Q: What does r2SCAN give for O vacancy in amorphous Al2O3 stack with Ru(0001) electrodes (3.6 angstrom from the electrode's outer atomic plane at interface no. 2, inside non-crystalline Al2O3, bonding partners 3 Al, 10.5×10¹³ per square centimetre) (remark: one site in one model; unstable Bader basins)?
A: The electron transfer to the electrode from the defect (QTAIM/Bader), number of electrons is 0.03.

Q: What does ωB97M-V/SMD//B3LYP-D4 give for the first transition state in the aqueous cleavage of the Si-O bond of Si(OH)F2-OSiH3 (a cluster model of SiO2) by F⁻ (2 further explicit waters, etchant at 1 mol/L, associative path; at this point: Si-F forms)?
A: The Wiberg bond index of the Si–O bond to the leaving group is 0.76, the partial charge on the central Si from IAO population analysis is 2.04 e, the IAO-derived partial atomic charge on the O being displaced is -1.02 e and the Wiberg bond order of the Si–F bond being formed is 0.11.

Task: estimate the LAK on r2SCAN geometries result for a Ga atom (bonded to 4 O at 1.81 to 1.86 Å) (the highest in coupling of 3 such) in a-InGaZnO4 at a low density of 5.53 g/cm³ (defect-free, melt-quenched sample 1) (remark: such values missed their lab check; a learned potential made the glass).
Answer: C_Q(⁷¹Ga) 12.6 MHz

Q: What does RPBE give for a 3-atom Ti cluster on bare cubic TaN(100), distorted (lowest form found, unreacted with the surface) (remark: the same calculation in r2SCAN+rVV10 missed its lab check; rests on an intact structure that is metastable against reacting with the surface; a soft, vacancy-free slab, unlike the real crystal)?
A: The binding energy per atom relative to isolated adatoms (positive = bound) is 0.71 eV, the detachment energy of one atom to an isolated adatom is 1.02 eV, the E_f/atom, referenced to the bulk metal is 0.92 eV and the average binding energy per atom of the supported cluster, free-atom reference (positive = bound) is 3.89 eV.

Q: What does B2GP-PLYP-D3(BJ)//ωB97X-D3(BJ) give for the gas-phase dissociative ionization e⁻ + Si(iPr)3 → Si(iPr)2⁺ + iPr + 2 e⁻ (remark: not checked against measurements)?
A: The thermodynamic threshold (T = 0 K) is 9.60 eV.

Task: estimate the PBE0-D3(BJ) result for the gas-phase reaction TiCl3(NMe2) → TiCl2(NMe2) + Cl.
Answer: bond dissociation enthalpy at 298 K 396.1 kJ/mol and reaction entropy ΔSr (298 K, 1 bar) 135 J/(mol K)

Q: What does r2SCAN+rVV10 give for the etch step F(g) → F (on the site's own Si), with the surface's Si-Si parted (the first reaction of F• near the Si-Ge back bond of (*Ge)(*Si)SiF2; once the site has reacted with 1 F2) on Si0.5Ge0.5(100)-(2×1) surface, each dimer atom capped by one F (site with one Si initially bonded to two F (1.59, 1.59 Å), one Si (2.34 Å) and one Ge (2.38 Å), cell area 1.22 nm²) (remark: not checked against measurements; one random arrangement of the alloy)?
A: The ΔE from the separated reactants to the product is -4.05 eV.

Task: estimate the r2SCAN result for Nb at the Σ11 (113) symmetric tilt grain boundary about [1-10] in bcc Mo (A = 0.99 nm² per solute) (remark: only its sign was checked against measurements).
Answer: Rice-Wang embrittlement energy per solute atom, signed negative for embrittlers and positive for cohesion enhancers, solute at its lowest-energy site on either fracture surface 0.45 eV and change in ideal work of separation per area, solute in its most stable free-surface site on either side 0.07 J m-2

Task: estimate the rev-vdW-DF2 result for an ordered monolayer of the carboxylic acid C3H6O2 (R-COOH → RCOO* + H*, R = ethyl, H* on a surface anion) on bare Cu2O(111) (3.23 molecules per nm², 1 per cell) (remark: not checked against measurements; a non-stoichiometric surface may be more stable; protons moved, so the layer isn't quite the equation's product; includes a rearrangement of the surface).
Answer: monolayer formation energy per molecule from the uncoated substrate and the vapor (negative values favorable) -1.68 eV and reaction energy per unit area relative to the uncoated surface and gas-phase molecules (negative = favorable) -5.4 eV/nm²

Task: estimate the ωB97M-V//ωB97X-D3(BJ) result for the gas-phase dissociative ionization e⁻ + InCl2(OPh) → InCl2⁺ + OPh + 2 e⁻ (remark: not checked against measurements).
Answer: thermodynamic threshold (T = 0 K) 10.30 eV

Q: What does rev-vdW-DF2 give for the reaction TiI4* + SiCl3* → TiI3* + SiCl3I* on Si-terminated TiSi(210) (axes b < c < a) (remark: this method puts whole depositions too far uphill)?
A: The reaction energy at infinite separation of the adsorbed species is 1.59 eV.

Q: What does RPBE on r2SCAN geometries give for Cu dissolved in ZrN (zirconium nitride) in Fm-3m (rich limits from the elemental reference phases or the onset of spontaneous vacancy formation, neglecting secondary compound phases) (remark: the same calculation in r2SCAN missed its lab check)?
A: The equilibrium activation energy for diffusion by the Zr vacancy mechanism, relative to its most stable site (Zr-rich limit) is 5.58 eV, the equilibrium activation energy for diffusion by the N vacancy mechanism, relative to its most stable site (Zr-rich limit) is 2.73 eV, the equilibrium activation energy for diffusion by the Zr vacancy mechanism, relative to its most stable site (N-rich limit) is 2.65 eV and the equilibrium activation energy for diffusion by the N vacancy mechanism, relative to its most stable site (N-rich limit) is 7.68 eV.

Task: estimate the r2SCAN on r2SCAN+rVV10 geometries result for a C atom (bonded to 3 H and Al, and to Ru of the surface) of intact adsorbed AlMe2(OiPr) on RuAl(110) (clean surface) (surface coverage 1.00 nm⁻²) (remark: at best metastable, as a reacted form is lower).
Answer: ground-state Bader charge of C -0.53 e, Q_Bader of C (final state, incl. core-hole charge) -1.26 e and Bader electrons gained by the adsorbate upon core-hole creation (overestimates the charge transfer) 0.60

Q: What does HSE06 (relaxed in HSE06) give for interstitial oxygen in amorphous indium gallium zinc oxide (In:Ga:Zn = 1:3:6) (EF − E_CBM = 0, Δμ = 0 with respect to ½O2) (remark: a learned potential made the glass; not checked against measurements, and a related check on crystals missed)?
A: The SD of E_form over sites (charge state 0) is 0.23 eV, the SD of E_form over sites (charge state -1) is 0.25 eV and the SD of E_form over sites (charge state -2) is 0.31 eV.

Task: estimate the r2SCAN on r2SCAN+rVV10 geometries result for a C atom (in a molecule with no bond to the surface; bonded to 3 H and C; one of 2 alike) of intact adsorbed iPrOH on α-cristobalite SiO2(101) with 2.4 OSiMe3 and 2.4 OH per nm² (coverage 0.61 per nm²) (remark: one of several forms of this termination).
Answer: ground-state Bader charge of C 0.21 e, Q_Bader of C (final state, incl. core-hole charge) -1.11 e, Bader electrons gained by the adsorbate upon core-hole creation (overestimates the charge transfer) 0.07 and range of initial-state C 1s core-level shifts among like atoms (max − min) 0.05 eV

Task: estimate the harmonic transition-state theory on optB88-vdW//rev-vdW-DF2 result for the dissociation of adsorbed CH2CHCHC into adsorbed CHCHCHC and H on Ir(211) (remark: the same calculation in rev-vdW-DF2 missed its lab check on barriers).
Answer: log10 of the rate constant of the forward reaction in s⁻¹ at 200 °C 8.3, log10 of the rate constant of the forward reaction in s⁻¹ at 300 °C 9.1, log10 of the rate constant of the forward reaction in s⁻¹ at 400 °C 9.6 and log10 kb (s⁻¹ per site, unit coverages) at 300 °C 6.0

Q: What does ωB97M(2)//PBE0-D3(BJ) give for the gas-phase reaction GaH3 + HF → GaH2F + H2?
A: The heat of reaction at 298 K (ΔH, negative if exothermic) is -86.3 kJ/mol.

Task: estimate the optB88-vdW//rev-vdW-DF2 result for the reaction NHN* → NH* + N* on Cu(111) (remark: the same calculation in rev-vdW-DF2 missed its lab check).
Answer: forward barrier Ea,fwd, referenced to the adsorbed reactant 1.24 eV

Task: estimate the ωB97X-D3(BJ) result for an intermediate of the gas-phase protolysis TaI5 + N2H4 → Ta(NH2NH)I4 + HI (singlet, whose only reacting bonds are the old H-N and the new Ta-N).
Answer: length of the Ta–I bond that is cleaved in the reaction 4.69 Å, Ta-I Mayer bond order (bond broken by the reaction) 0.05, length of the H–N bond that is cleaved in the reaction 1.06 Å, H-N Mayer bond order (bond broken by the reaction) 0.81, Ta-N bond distance (bond that forms during the reaction) 2.19 Å and Mayer bond order (MBO) of the Ta–N bond created during the reaction 1.20

Task: estimate the scalar-relativistic ωB97M-V result for a pair of neutral Mo and Tc atoms in vacuum (lowest electronic state found, relative to the separated-atom limit) (remark: not checked against measurements).
Answer: interaction energy at a separation of 1.3 Å 33.45 eV, interaction energy at a separation of 1.4 Å 17.61 eV, interaction energy at a separation of 1.5 Å 8.049 eV, interaction energy at a separation of 1.6 Å 2.637 eV, interaction energy at a separation of 1.8 Å -1.483 eV and interaction energy at a separation of 2 Å -2.048 eV

Q: What does a collision-limit estimate on CCSD(T)//PBE0-D3(BJ) give for the gas-phase reaction NbCl5(NCMe) → NbCl5 + MeCN (NCMe: acetonitrile) (remark: not checked against measurements)?
A: The log10 k∞ (s⁻¹), upper bound, 200 °C is 9.0, the log10 k∞ (s⁻¹), upper bound, 300 °C is 10.4 and the log10 k∞ (s⁻¹), upper bound, 400 °C is 11.3.

Q: What does harmonic transition-state theory on RPBE//rev-vdW-DF2 give for the reaction CH3CH(CH3)NC(CH3)N* → CH3CH(CH2)NC(CH3)N* + H* on Al/Co-terminated CoAl(110)?
A: The log10 of the rate constant of the forward reaction in s⁻¹ at 200 °C is 4.0, the log10 of the rate constant of the forward reaction in s⁻¹ at 300 °C is 5.4, the log10 of the rate constant of the forward reaction in s⁻¹ at 400 °C is 6.3 and the log10 kb (s⁻¹ per site, unit coverages) at 300 °C is 6.4.

Q: What does ωB97X-D3(BJ) give for the reactant complex of the gas-phase oxidative addition Rh(C2H4)(acac) + HCl → RhH(C2H4)(acac)Cl (singlet; acac: acetylacetonate)?
A: The length of the Cl–H bond that is cleaved in the reaction is 1.29 Å, the Cl-H Mayer bond order (bond broken by the reaction) is 0.93, the Rh-Cl bond distance (bond that forms during the reaction) is 2.39 Å, the Mayer bond order (MBO) of the Rh–Cl bond created during the reaction is 0.42, the Rh-H bond distance (bond that forms during the reaction) is 2.71 Å and the Mayer bond order (MBO) of the Rh–H bond created during the reaction is 0.00.

Q: What does HSE06 give for the F-F pair (F_i–F_i) in c-silicon (ground-state configuration in each charge state)?
A: The ΔE^f (q = 0, hydrostatic, ΔV/V0 = -1.5%) is 135 meV, the ΔE^f (q = 0, hydrostatic, ΔV/V0 = +1.5%) is -132 meV, the formation energy relative to the unstrained crystal at -2% biaxial strain in the (001) plane, most stable orientation, defect charge 0 is 95 meV, the formation energy relative to the unstrained crystal at +2% biaxial strain in the (001) plane, most stable orientation, defect charge 0 is -475 meV, the ΔE_form (-1% strain, uniaxial stress ∥ [110], q = 0, most stable orientation) is -5 meV and the ΔE_form (+1% strain, uniaxial stress ∥ [110], q = 0, most stable orientation) is -226 meV.